DFT results

Calculations on In3AlAs2SbP (Cm) with PBEsol+D3(BJ) yield an excess enthalpy over a mechanical mixture of Cmm2 In3AlAs2Sb2 and Cmm2 In3AlAs2P2 of 14.23 meV per atom.